First-principles data

compound	case	functional	remark	result
hydrogen-passivated Si0.5Ge0.5(100)-2×1 surface with a single H bonded to every dimer atom	etch step (*Si)GeH3 → *SiH + GeH2(g) (GeH2 leaving; once the site has reacted with 2 H2), Ge–H = 1.53/1.53/1.54 Å and Ge–Si = 2.39 Å at the reacting Ge before scission of its 1.53 and 2.39 Å bonds, 1.22 nm² supercell	RPBE//r2SCAN+rVV10	r2SCAN+rVV10 missed its lab check on desorption; may include the relief of strain in an etched pit; one random arrangement of the alloy	energy of reaction to form the isolated products 1.25 eV
dissociation of adsorbed CNH into adsorbed CN and H on the N/Ti-terminated TiN(100) surface	-	RPBE//rev-vdW-DF2	not checked against measurements	reaction energy with each species adsorbed separately -0.42 eV
*SiF2 → *SiF + *F on C54-TiSi2(111) (Si-terminated)	-	r2SCAN+rVV10//rev-vdW-DF2	not checked against measurements	reaction energy with each species adsorbed separately 0.54 eV
the reaction Mo((CH3)3CN)2(CH3NCH2)(N(CH3)2)* → Mo((CH3)3CN)2(N(CH3)2)* + CH3NCH2* on Si-terminated hexagonal MoSi2(10-11)	-	rev-vdW-DF2	this method puts whole depositions too far uphill	reaction energy with each species adsorbed separately -1.21 eV